crystal, space group, system, theory, remark, result, measured
excess Pd atom in non-crystalline W36Si14N50, -, "initial guess: largest voids, structure relaxed, mean across sites", PBEsol on r2SCAN geometries, the same calculation in r2SCAN missed its lab check; a learned potential made the glass; single hops understate the barrier to diffusion, "migration barrier of the lowest-energy single hop, relative to its starting site 0.94 eV", -
gas-phase dissociative ionization e⁻ + BMe2(CH2tBu) → BMe(CH2tBu)⁺ + CH3 + 2 e⁻, -, -, CCSD(T)//ωB97X-D3(BJ), not checked against measurements, thermochemical reaction threshold ΔE(0 K) 10.10 eV, -
low quartz (O2Si), -, "Ag atom occupying a Si lattice site, charge +1, spin 1, about C1 symmetry, nucleus: O with 1 Si at 1.70 Å and 1 Ag at 2.23 Å, with the most spin", DD-PBE0 on HSE06 geometries, "a lower, rearranged state exists; may be spin-contaminated", "isotropic ¹⁷O hyperfine constant A_iso -37.8 MHz; axial component of the ¹⁷O hyperfine tensor, (A∥ − A_iso)/2 -68.2 MHz; ¹⁷O quadrupolar coupling constant CQ -15.1 MHz; local spin population from Voronoi analysis 0.960 electrons", -
amorphous In-Ga oxide (In:Ga = 3:1), -, "In atom (neighbours O at 2.17, 2.24, 2.24, 2.24 and 2.31 Å; nearest metal Ga at 2.96 Å; 1.95 Å from the defect) with the most spin in its sphere at an O vacancy with one H 3.2 Å away (charge 0; as H on metal; the missing O was bonded to 4 In; the metals nearest to the vacant site are In at 1.9 Å, In at 2.0 Å, In at 2.4 Å, In at 3.8 Å and In at 3.8 Å)", DFT (r2SCAN), not checked against measurements; a learned potential made the glass; it may ionize in a larger cell; this method's Ga and In couplings were 30 to 70% too small in two measured radicals; the isotropic part lacks core polarization; this form is never the stable one in HSE06, A_iso(¹¹⁵In) 3933 MHz; weakest principal hyperfine coupling to the indium-115 nucleus 3871 MHz; ¹¹⁵In A-tensor principal value (middle by absolute value) 3873 MHz; largest-magnitude eigenvalue of the In-115 hyperfine matrix 4055 MHz, -
amorphous HfSiO4, -, "reaction Si-O + CH3OH → Si-OCH3 + H-O of one molecule with one Si-O bond, at one 1.62 Å bond picked as typical, with the attacked Si bonded to 4 O, and the leaving O to 2 Si at an angle of 133° to the bond", rev-vdW-DF2 on r2SCAN+rVV10 geometries, the same calculation in r2SCAN+rVV10 missed its lab check on reaction energies; a learned potential made the glass; other bonds change too; the search is unsure in glasses with a metal, "energy of reaction from the separated gas molecule and glass, negative when energetically favored 0.94 eV", -
cubic Ni (775), No. 225, "off-cut from (111), not reconstructed", DFT (PBEsol), not checked against measurements, E_surf 2.47 J/m², Ni (Fm-3m): mean surface energy 2.28 J/m² (crystal-vapor)
diamond (C), -, "H in an interstitial position adjacent to a S substitutional, total spin moment of 0 μB in the +1 charge state and 1 μB in the 0 charge state", hybrid DFT (HSE06), "the carrier changes its orbital on the way; from an extrapolated curve; such barriers missed their lab check, and real ones can be far lower", "Eb,n (classical, CC diagram, q = +1 before capture) 0.55 eV", -
TiSi, Pnma, "Fe migration by the vacancy mechanism, on Ti's site, paired with a vacancy of Ti, axes b < c < a", optB86b-vdW on r2SCAN geometries, not checked against measurements, solute–vacancy binding enthalpy at 0 K (positive when the pair is bound) 0.34 eV, -
amorphous 2:3:1 indium-gallium-zinc oxide, -, "Ga atom (bonded to 4 O at 1.84 to 1.92 Å) (the lower in coupling of 2 such), defect-free, melt-quenched sample 6", HSE06 on r2SCAN geometries, such values missed their lab check; a learned potential made the glass, quadrupole interaction constant C_Q of the ⁷¹Ga nucleus 20.6 MHz, -
cubic AlP, No. 216, "interstitial Zn at the core of the 30° Shockley partial dislocation with P core atoms, Burgers vector 1/6⟨112⟩, line along ⟨110⟩, glide plane (111), core structure: glide set, with its core atoms paired along the line, one defect per 15.5 Å of line", DFT (r2SCAN), this method missed its lab check in Si, "segregation energy to the dislocation with EF at VBM + 1.04 eV, sign chosen so that positive means attraction 2.31 eV; segregation energy to the dislocation with EF at VBM + 1.38 eV, sign chosen so that positive means attraction 2.99 eV", -
gaseous 1-C4F8, -, name: octafluoro-1-butene, binary-encounter-Bethe (BEB) theory on G0W0 levels//ωB97X-D3(BJ), this method missed its lab check, maximum total electron-impact ionization cross section 15.0 Å², -
hexagonal NV, No. 187, "Bi diffusion by exchange with a vacancy, on the V sublattice, in a pair with one V vacancy", DFT (r2SCAN), not checked against measurements; a structure wasn't relaxed in its final electronic state, solute–vacancy binding enthalpy at 0 K (positive when the pair is bound) 1.15 eV, -
gas-phase silylation Ir(hfac)(CO)2 + Si2H6 → Ir(SiH3)(CO)2 + SiH3OC(CF3)(CHC(CF3)(O)), -, hfac: hexafluoroacetylacetonate, PW6B95-D3(BJ)//ωB97X-D3(BJ), not checked against measurements, enthalpy of reaction at 298 K 77.6 kJ mol⁻¹, -
one Re atom on suspended single-layer 1H-TaS2 with one O substituting for S on the upper side, -, -, r2SCAN+rVV10 on rev-vdW-DF2 geometries, "not checked against measurements; noisy, as this method makes the sheet falsely magnetic", "penetration barrier from above, relative to the landing site 3.29 eV; Ea for penetration of the sheet from below, from the landing site 3.78 eV", -
bulk ZrF4, C2/c, etch reaction ZrF4(s) + iPrOH(g) → ZrF3(OiPr)(g) + HF(g), r2SCAN+rVV10, -, ΔE_overall per atom removed 2.95 eV, -
cubic AsGa, -, "Pt atom occupying a Ga lattice site, charge -2, spin 1/2, about Cs symmetry, nucleus: As with 3 Ga at 2.40 to 2.43 Å and 1 Pt at 2.41 Å, 2.41 Å from the atom with the most spin, mean of 2 alike", DD-PBE0 on HSE06 geometries, the isotropic part lacks core polarization, "⁷⁵As isotropic hfcc 38.1 MHz; b(⁷⁵As) (anisotropic hf term, A∥ = a + 2b) 12.4 MHz", -
"Si(110), with one H on each top Si atom", -, "etch step (*Si)SiF3 + HF(g) + NH3(g) → *SiH + NH3(g) + SiF4(g) (HF breaking the last Si-Si back bond, with NH3 as the proton's relay; once the site has reacted with 2 HF), 1.25 nm² cell", RPBE//r2SCAN+rVV10, r2SCAN+rVV10 missed its lab check on barriers, E(TS) − E(adsorbed reactants) 0.75 eV, -
intermediate in the aqueous cleavage of the Si-N bond of Si(CH3)3-NHSiH3 (a cluster model of SiCN) by two HF, -, "3 further explicit waters, etchant at 1 mol/L, its parts already together, associative path; at this point: adduct", ωB97M-V/SMD//B3LYP-D4, -, Wiberg index of the scissile Si–N bond to the leaving group 0.27; intrinsic atomic orbital (IAO) charge on the Si center 1.52 e; q_IAO(leaving N) -0.96 e; Wiberg index of the Si–F bond just formed 0.42, -
MgZn3Se4, P-43m, "Ge on Zn's site, an ordered alloy", DFT (r2SCAN), -, Bader charge of the Ge atom in charge state +2 1.08 e; Bader charge of the Ge atom in charge state +1 0.84 e; Bader charge of the Ge atom in charge state 0 0.73 e, -
cubic AlAs, No. 216, "Al-site As at a perfect 60° dislocation with Al core, Burgers vector 1/2⟨110⟩, line along ⟨110⟩, glide plane (111), core structure: glide set, with a 5/7 ring and a single period, one defect per 16.1 Å of line", HSE06 on r2SCAN geometries, the same calculation in r2SCAN missed its lab check in Si, "segregation energy from the bulk (charge state +1) to the dislocation core (charge state 0), Fermi level at mid-gap, sign chosen so that positive means attraction 2.96 eV; defect–dislocation interaction energy at defect charge q = 0, with attraction counted as positive 3.05 eV", -
*Ni(CO)4 → *Ni(CO)3 + *CO on the Al-terminated (100) facet of NiAl, -, -, harmonic transition-state theory on optB88-vdW//rev-vdW-DF2, "the same calculation in rev-vdW-DF2 missed its lab check on barriers; it probably has a faster way to split; no saddle, as the path falls straight to the products", "log10(kf/s⁻¹) at 200 °C 13.0; log10(kf/s⁻¹) at 300 °C 13.1; log10(kf/s⁻¹) at 400 °C 13.1; 300 °C reverse rate constant per site at unit coverages, log10(k/s⁻¹) 3.3; log10 of the reaction probability per incident gas molecule at 300 °C 0.0", -
CH3CH2I* → CH2CH2I* + H* on Cp-precovered Mo(110) (2.3 Cp/nm²), -, supercell area of 1.75 nm², r2SCAN+rVV10//rev-vdW-DF2, not checked against measurements; an adsorbed state may be short-lived, "surface reaction energy ΔE, each adsorbate in its own cell -0.01 eV", -
cubic O3Sc2, -, "N atom occupying an O lattice site, total spin moment of 1 μB in the 0 charge state and 0 μB in the -1 charge state", HISS, "such barriers missed their lab check, and real ones can be far lower", "Eb,n (classical, CC diagram, q = 0 before capture) 1.20 eV; Marcus barrier for electron capture in charge state 0 1.20 eV; classical thermal barrier for hole capture from the 1D configuration-coordinate model, starting charge state -1 0.68 eV; activation barrier for capture of a hole at charge -1, Marcus model 0.55 eV", -
amorphous In-Ga oxide (In:Ga = 1:1), -, "O atom (bonded to 1 In and 3 Ga; 2.51 Å from the defect) at an O vacancy holding two H (charge 0; as two H on metals; the missing O was bonded to 2 In and 2 Ga; nearest metals Ga at 2.2 Å, Ga at 2.2 Å, In at 2.3 Å, In at 2.8 Å and In at 3.4 Å)", DFT (r2SCAN), such values missed their lab check; a learned potential made the glass, ¹⁷O C_Q 2.32 MHz; η (EFG) 0.25, -
amorphous 2:1:2 indium-gallium-zinc oxide, -, "Zn atom (bonded to 4 O; 2.90 Å from the defect) at an O vacancy holding one H (charge +1; as H on metal; the missing O was bonded to 2 In and 1 Zn; nearest metals In at 2.0 Å, Zn at 2.1 Å, In at 2.1 Å, Zn at 2.9 Å and Ga at 3.6 Å)", HSE06 on r2SCAN geometries, such values missed their lab check; a learned potential made the glass, electric quadrupole interaction constant C_Q(⁶⁷Zn) 14.6 MHz, -
w-AlN, -, "Ti atom occupying an Al lattice site adjacent to a Ge atom occupying an Al lattice site, charge -1, spin 1/2, about Cs symmetry, nucleus: Ti with 4 N at 1.88 to 2.20 Å and 1 Ge at 2.62 Å, part of the defect and with the most spin", hybrid DFT (HSE06), "transition-metal guests' couplings missed their lab check; much of the isotropic part may be the PAW potential's error; the orbital term is left out, and may be large", A_iso(⁴⁷Ti) 35.4 MHz, -
amorphous 10:1:1 indium-gallium-zinc oxide, -, "O atom (bonded to 3 In and 1 Ga; 3.21 Å from the defect) at an O vacancy holding one H (charge +1; as H on metal; the missing O was bonded to 1 In, 1 Ga and 1 Zn; nearest metals Ga at 1.8 Å, Zn at 2.0 Å, In at 2.2 Å, In at 3.3 Å and In at 3.7 Å)", DFT (r2SCAN), such values missed their lab check; a learned potential made the glass; the structure isn't a minimum in HSE06, ¹⁷O C_Q 2.98 MHz; η (EFG) 0.62, -
near-interface O vacancy in GeO2/Ge(001), -, "5.1 Å into the amorphous GeO2 from interface 2, total charge 0, reaction: Ge-Ge + a free H atom → Ge• + H-Ge, or a bridge of H", r2SCAN+rVV10, "one path at one site in one model; the start was held apart, and is no minimum; may include a change elsewhere in the stack; not checked against measurements", EIS relative to neutral site + free H atom -0.20 eV, -
substitutional carbon (C_O) with additional hydrogen near the a-HfO2/a-InGaZnO4 heterointerface, -, "d_int = 1.0 Å (in a-InGaZnO4, from interface #2)", HISS, one site in one model; a metastable level in HSE06; the passivant doesn't stay bonded at the defect; includes a wider rearrangement of the stack; an unsure charge correction; the same calculation in HSE06 missed its lab check, (+6/+5) charge transition level above the VBM of amorphous InGaZnO4 1.22 eV, -
TaBr* to Ta* + Br* step over Al-terminated Al3Ta(110) pre-covered by I at 2.9 per nm², -, supercell area of 1.4 nm², r2SCAN+rVV10//rev-vdW-DF2, the same calculation in rev-vdW-DF2 missed its lab check on clean surfaces' barriers; an adsorbed state may be short-lived, activation energy (Ea) relative to the adsorbed reactant state 0.39 eV; ETS − E(separately adsorbed products) 0.24 eV, -
Al(CH3)3Cl adsorbed on Rh(100), -, -, RPBE//rev-vdW-DF2, the same calculation in rev-vdW-DF2 missed its lab check, "ΔE_form (ref. Al(s), CH4(g), HCl(g), H2(g)) 1.06 eV", -
HfCp2(NH)Cl adsorbed on Hf/N-terminated HfN(100), -, -, RPBE//rev-vdW-DF2, the same calculation in rev-vdW-DF2 missed its lab check, "E_form (ref. Hf(s), CH4(g), HCl(g), NH3(g), H2(g)) 9.04 eV", -